When an isolated sheet of GeSb2S4 is calculated with vdW-DF-cx (remark: doubtful: the gap is so narrow that the bands may be crossed or inverted), the calculated band gap is 0.11 eV.
We ran PET-MAD-S 1.6 (machine-learned potential) on rubidium fluoride (space group Fm-3m, no. 225) (+1% uniaxial deformation along [110]) and found that its energy relative to the unstrained structure is 0.124 meV per atom and its applied uniaxial stress (σ > 0 for tension) is 0.212 GPa.
We ran DFT (PBEsol) on K2Cs (space group P63/mmc, no. 194) (-3% biaxial strain parallel to (0001), zero out-of-plane strain) and found that its average DOS within approximately ±0.4 eV of the Fermi level is 0.697 states/eV per atom and its direction-averaged in-plane stress σip (positive for tension) is -0.588 GPa.
When NiIr2Si6 (space group P-3m1, no. 164) is calculated with LAK (remark: doubtful: it includes the strain energy of another functional's geometry), the formation energy per atom is -0.39 eV per atom.
When CdHgTe2 (space group P3m1) (+1% uniaxial strain along [11-20], other dimensions held) is calculated with PET-OMAD-S (machine-learned potential), the lowest Γ-point phonon frequency excluding acoustic modes (imaginary reported as negative) is 19.77 cm^-1.
When Pb2CuCdO4 (space group P4/mmm) is calculated with r²SCAN+SOC, the average DOS within approximately ±0.2 eV of the Fermi level is 0.102 states/eV per atom.
We ran SevenNet-l3i5 (machine-learned potential) on GeSn4 (space group R-3m) (+1.2% uniaxial strain along [010]) and found that its energy relative to the unstrained structure is 0.369 meV per atom and its applied uniaxial stress (σ > 0 for tension) is 0.298 GPa.
When GaAlAsSb (space group P3m1) (-2% biaxial strain in the (0001) plane) is calculated with HSE06@PBE, the calculated band gap is 0.94 eV.
We ran rVV10 on ordered Mo0.5W0.5S2 (space group P-6m2, no. 187) and found that its D_calc is 6.081 g cm⁻³, its average nearest-neighbor distance is 2.438 Å, its a is 3.214 Å, its unit-cell parameter c is 12.45 Å and its mean distance d_avg of the 3 nearest atoms from the S site is 2.438 Å.
When AlZr (space group P4/mmm, no. 123) is calculated with DFT (PBE), the calculated band gap is 0.00 eV. In experiments on AlZr (Cmcm), the band gap is 0 eV (metallic, no gap).
When Nb2VTaO10 (space group Cm, no. 8) is calculated with PET-OMAD-S (machine-learned potential), the V/N is 13.2 Å3/atom.
We ran PBE+D3 on Au3As (space group Pm-3m, no. 221) and found that its average DOS within approximately ±0.2 eV of the Fermi level is 0.347 states/eV per atom.